First-principles data

Within r2SCAN, Ti on one Ir site paired with O displaced from the center of a second, vacant Ir site in Ir in Fm$\bar{3}$m, #225 (108-site supercell, 2.81 Å apart, on lattice sites 2.72 Å apart, sharing 1 host neighbour, O beside 3 Ir) (remark: this method missed its lab check on indium's pairs in Cu and Ag; may include binding to the vacancy beside O; the interaction reaches far, so further shells and periodic images may matter) is found to have a binding energy (positive for attraction) of -0.071 eV. Within DD-PBE0 on HSE06 geometries, interstitial W in monoclinic HfO$_{2}$ (charge -3, spin 1/2, about C1 symmetry, nucleus: O with 3 Hf at 2.01 to 2.15 Å, 3.14 Å from the atom with the most spin) (remark: this charge is never the stable one) is found to have an isotropic ¹⁷O hyperfine constant A$_{iso}$ of -17.8 MHz, an A$_{dip}$(¹⁷O) (A∥ = A$_{iso}$ + 2A_dip) of -5.33 MHz, a ¹⁷O C$_{Q}$ of 1.28 MHz and a ∫(ρ↑ − ρ↓) dV over the atom's Voronoi cell of 0.051 electrons. A full inhibitor layer of imidazole (bound by imidazole → C3H3N2* + H*, opening a bond of the surface) on amorphous Si3N4 with 4.3 NH2 and 4.3 NH per nm² (1.16 nm² cell, 1.7 molecules per nm²) was studied in HSE06-D3(BJ)//r²SCAN+rVV10 (remark: r2SCAN+rVV10 missed its lab check on layers' densities and losses; one more molecule would fit; one patch of a glass that a learned potential made; sensitive to the site; the slab has a lower form; this layer may not form), where its mean reaction energy, ΔE$_{rxn}$, per molecule equals -1.33 eV and its ΔE for re-adding the most weakly bound molecule to the layer equals -1.25 eV. Si impurity in N$_{5}$Ta$_{4}$ in I4/m, #87 (rich limits set by the pure elements or spontaneous vacancies, ignoring other compounds) was studied in r2SCAN (remark: not checked against measurements), where its Q$_{int}$ (equilibrium, Ta-rich, from the most stable site) equals 4.46 eV and its Q$_{int}$ (equilibrium, N-rich, from the most stable site) equals 6.42 eV. Within r²SCAN+rVV10, hexafluoroacetylacetone (enol) adsorbed on α-cristobalite SiO2(101) with 4.9 Si-CH3 per nm² (coverage 0.61 per nm², intact) is found to have a Bader net charge on the adsorbed molecule or its fragments of -0.03 e and an adsorption-induced change in vacuum level, ΔE$_{vac}$ of -0.06 eV. the reaction AlClF* → AlCl* + F* on Al-terminated γ-TiAl(110) was studied in RPBE//rev-vdW-DF2, where its E$_{a}$ from the adsorbed reactant equals 0.52 eV. MoOF4 adsorbed on amorphous TiO2 with 4.1 OH per nm² (1.46 nm² cell) was studied in transition-state theory on rev-vdW-DF2//r²SCAN+rVV10 (remark: not checked against measurements; one patch of a glass that a learned potential made), where its activation energy for molecular desorption from the Arrhenius equation at 250 °C equals 1.01 eV, its lg(k$_{des}$/s⁻¹), molecular desorption, T = 150 °C equals 6.1, its lg(k$_{des}$/s⁻¹), molecular desorption, T = 250 °C equals 8.4, its lg(k$_{des}$/s⁻¹), molecular desorption, T = 350 °C equals 10.0 and its lg(k$_{des}$/s⁻¹), molecular desorption, T = 450 °C equals 11.0. the CF$_{2}$OCFCF$_{2}$⁻ + F fragmentation pathway of electron attachment to an isolated CF$_{3}$OCF=CF$_{2}$ molecule (parent molecule: perfluoro(methyl vinyl ether)) was studied in r²SCAN-D4//ωB97X-D3(BJ) (remark: not checked against measurements), where its reaction threshold energy from thermochemistry at 0 K equals 3.34 eV. Pt at the Ga position in wurtzite GaN in P6$_{3}$mc, #186 (in its lowest form at each charge) was studied in HSE06 (remark: not checked against measurements), where its Ω$_{rel}$ for q = +1 with E$_{F}$ at the valence-band maximum equals 5.4 Å3, its defect relaxation volume in charge state +1 at E$_{F}$ = E$_{CBM}$ equals 11.5 Å3, its dE_f/dε_∥ ((001) biaxial strain, tension positive, charge state +1, E$_{F}$ = E$_{VBM}$) equals -189 meV/%, its strain sensitivity of the defect formation energy under [100] uniaxial tensile stress, signed minimum over orientations (q = +1, Fermi level at VBM) equals -78 meV/% and its max ∂E$_{form}$/∂ε for [100] uniaxial stress, tension positive, maximum taken over orientations, charge state q = +1, ε$_{F}$ = VBM equals -57 meV/%. Within LAK on r²SCAN geometries, an O atom (bonded to 2 In, 1 Ga and 1 Zn; 2.70 Å from the defect) at an O vacancy holding two H (charge 0; as two H on metals; the missing O was bonded to 2 In and 1 Ga; nearest metals Ga at 1.8 Å, In at 2.3 Å, In at 2.4 Å, Ga at 3.2 Å and Ga at 3.4 Å) in a-InGaZnO$_{4}$ at a low density of 5.24 g/cm³ (remark: such values missed their lab check; a learned potential made the glass) is found to have a ¹⁷O quadrupolar coupling constant C_Q of 2.54 MHz. Within r²SCAN+rVV10, atomic neon (one atom) on free-standing perfect graphene (at the transition state for passing through) (remark: bonds of the sheet break open) is found to have a total spin moment M$_{s}$ of 0.00 μ_B, a size of the largest atomic moment that opposes the main one (in its PAW sphere) of 0.28 μB and a size of the largest atomic moment (in its PAW sphere) of 0.28 μB. Within r²SCAN-D4/SMD//B3LYP-D4 with 12 explicit outer waters, the aqueous equilibrium [Au(H2O)2]⁺ + I⁻ ⇌ [AuI(H2O)] + H2O (remark: the same calculation in ωB97M-V/SMD missed its lab check; the method's mean absolute error on like measurements is 1.9 log units) is found to have a log₁₀ K$_{bind}$ (25 °C) of 10.3.